vdW-DF2 run on M'-TaYO4, (010)-oriented surface, thickness t = 5.4 Å finished: VBM depth below vacuum = 7.82 eV
HSE06@PBE run on KSbS2 (C2/c), (001) surface, 11.9 Å film finished: VBM depth below vacuum = 5.24 eV
vdW-DF2 run on Sn3SiGeC3 (No. 156), freestanding sheet, 1 ML (remark: doubtful: it includes the strain energy of another functional's geometry) finished: cleavage energy = 0.25 J m⁻²
PBEsol run on InAl3As4 (P-43m), Pb substituting for Al, 1 in 12 finished: calculated largest gap near EF = 0.458 eV, calculated E_LUMO − E_HOMO = 0.000 eV
r²SCAN+rVV10 run on SnSSe (No. 11), freestanding sheet, 1 ML finished: conduction band minimum below the vacuum level = 5.21 eV
rev-vdW-DF2 run on Sn2Ge2S3Te (No. 6) finished: lattice parameter a = 4.649 angstrom, b lattice parameter = 3.937 angstrom, lattice parameter c = 10.88 angstrom, density = 5.058 g/cm3, ⟨dNN⟩ = 2.577 angstrom, conventional unit-cell parameter β = 90.95 degrees
HSE06@PBE run on Cd3SeTe2 (No. 156), (11-20)-oriented surface, thickness t = 9.2 Å finished: calculated energy band gap = 1.94 eV
PBE+D3(BJ) run on HfZrS4 (P-3m1), neutral S vacancy (next to 3 Hf), 24-atom cell (remark: doubtful: the moment doesn't fit the electron count, so bands are partly filled on this k-mesh) finished: net spin magnetic moment per cell = 1.431 Bohr magnetons, largest on-site spin moment = 0.208 Bohr magnetons